Calculated properties

Task: estimate the r2SCAN+U result for orthorhombic Ti2Mn3CdO8 (C2221).
Answer: density 4.94 g/cm³ and energy above competing phases 13 meV/atom

Task: estimate the r2SCAN result for hexagonal Os6MnTc (P-6m2).
Answer: density 19.47 g/cm³, cohesive energy 7.29 eV/atom and states at Fermi level 0.59 per eV per atom

Task: estimate the r2SCAN+rVV10 result for triclinic CuSeO3 (P-1).
Answer: density 4.87 g/cm³ and cohesive energy 3.88 eV/atom

Task: estimate the r2SCAN+rVV10 result for triclinic WHgI6 (P-1).
Answer: density 6.57 g/cm³, energy above competing phases 71 meV/atom and cohesive energy 2.37 eV/atom

Task: estimate the r2SCAN+rVV10 result for CuAsF5 (P-1).
Answer: density 3.86 g/cm³, energy above competing phases 32 meV/atom and cohesive energy 3.74 eV/atom

Task: estimate the r2SCAN+U result for monoclinic FeMgCuO3 (P21/m).
Answer: density 4.96 g/cm³ and energy above competing phases 28 meV/atom

Q: What does r2SCAN give for triclinic HfAg2GeO5 (P-1)?
A: The density is 6.23 g/cm³, the energy above competing phases is 131 meV/atom and the cohesive energy is 5.16 eV/atom.

Q: What does r2SCAN give for cubic IrCoMnSi (F-43m)?
A: The density is 11.23 g/cm³, the energy above competing phases is -11 meV/atom, the cohesive energy is 5.49 eV/atom and the states at Fermi level is 0.22 per eV per atom.